With AM05, we obtain for Co1 Si1 Ti1 in P-62m (remark: doubtful: the average over energy may be far from the value at the Fermi level itself, and can even change the other way) an electronic density of states near the Fermi level (within about 0.2 eV) of 0.725 states/eV per atom.

Calculations on Al7 Ca2 Cu1 in P4mm with r²SCAN yield a volume per atom of 19.8 Å3/atom.

Calculations on Heusler ZrRu<sub>2</sub>Sn with GGA-PBEsol yield a bulk modulus B of 214 GPa.

With WC, we obtain for Ag1 Cu2 in Fd-3m (at the lattice parameters of Cu<sub>2</sub>In) an electronic density of states near the Fermi level (within about 0.2 eV) of 0.337 states/eV per atom.

Calculations on HfTa3CN3 in Amm2 with GGA-PBEsol yield a lowest optical-branch frequency at the BZ center (negative for an imaginary mode) of 85.38 cm^-1.

Calculations on BaLa2O3 in P-3m1 with r²SCAN yield a lowest optical-branch frequency at the BZ center (negative for an imaginary mode) of 80.58 cm^-1.

With r²SCAN, we obtain for Au3 Ni1 in P4/mmm (-3% (001) biaxial strain) an electronic density of states near the Fermi level (within about 0.2 eV) of 0.593 states/eV per atom, an average electron speed at the Fermi level of 5.279 10⁵ m/s, a strain energy per atom of 5.873 meV atom⁻¹ and an average in-plane stress (tensile positive) of -1.761 GPa.

With r²SCAN, we obtain for Ge2 Sn3 in Imm2 (external pressure of 1 GPa) a cell length a of 4.370 Å, a b of 4.369 Å, a c lattice constant of 30.96 Å, a mass density of 5.633 g/cc, an average nearest-neighbor distance of 2.643 Å and a shortest bond length from Sn to its first coordination sphere of 2.650 Å.